A neutral Al-site vacancy in HfTi₄Al₂C₃ (hafnium titanium aluminum carbide) [R-3m] (relative to the pure elements, supercell of 40 atoms) was studied in PBEsol, where its formation energy equals 2.90 eV. Within r2SCAN, a neutral Mg self-interstitial in Mg-Au-Ag compound Mg₂Au₃Ag₄ [C2/m] (supercell size: 36 atoms) (remark: doubtful: a label or description may not fit the structure that was computed) is found to have a largest shift of a host atom of 2.843 Å. Substitutional Pd on the Ir site in Mg-Y-Ir-Al compound Mg₃Y₃Ir₂Al [P31m] (sublattice concentration 1/6) was studied in vdW-DF3-opt2, where its density of states within about 0.4 eV of the Fermi level equals 0.632 states/eV per atom. Within r2SCAN, an atomically thin sheet of LiCN₄H₂O is found to have an ionization potential of 5.95 eV. The (010) face of Ti-Ir compound TiIr₂ [Cmmm] (11.8 Å thick film) was studied in PBEsol+DMFT, where its largest lasting moment of a d shell in the paramagnet equals 0.110 μB, its largest instantaneous moment of a d shell equals 1.564 μB and its mass enhancement of the quasiparticles equals 1.039. The (10-10) surface of WNi3 [P63/mmc] (8.7 Å film) was studied in HSE06 (remark: doubtful: it includes the strain energy of another functional's geometry), where its surface energy equals 2.07 J/m2. Within LDA, the (010) surface of CaNiAl [Pbcm] (11.2 Å film) is found to have a work function of 3.10 eV. Within HSE06, AgHgSI [Pmma] is found to have a calculated band gap of 2.27 eV. Within PBEsol, a neutral Al-site vacancy (site 1 of 3) in ScAlN₂ (scandium aluminum nitride) [P4mm] (relative to the pure elements, supercell of 48 atoms) is found to have a formation energy of 6.87 eV. The (101) face of yttrium tetraboride (YB₄) [P4/mbm] (3.5 Å thick film) was studied in r2SCAN, where its work function equals 4.05 eV. In experiments on YB4 (phase not stated), the work function is 3.2 eV (1530 to 1890 K, Richardson value, powder cathode on Ta after conditioning, thermionic emission). the Ba-Pd-Au compound Ba₄PdAu [C2/c] was studied in SevenNet-l3i5 (machine-learned potential), where its formation energy equals -0.53 eV/atom. The neutral B interstitial in Sr-Zn-In compound Sr₄ZnIn [P4/mmm] (relative to the pure elements, supercell of 24 atoms) was studied in r2SCAN, where its formation energy equals 1.36 eV. Within r2SCAN, the (010) surface of Yb2OS2 [P21/c] (10.0 Å film) is found to have a surface energy of 1.27 J/m2. Within PBEsol, BaSrTl₂I₆ (barium strontium thallium iodide) [R3] is found to have a volume of 47.5 Å³/atom. A neutral Sr interstitial in Sr3Ru4Sn4 [I-42m] (33-atom cell) was studied in optB88-vdW, where its density of states within about 0.4 eV of the Fermi level equals 0.689 states/eV per atom. Within rev-vdW-DF2, substitutional Zn on the Mg site in Ca-Mg-Ni compound Ca₂MgNi₂ [C2/m] (sublattice concentration 1/7) (remark: doubtful: the cell isn't fully relaxed) is found to have a density of states within about 0.4 eV of the Fermi level of 0.506 states/eV per atom.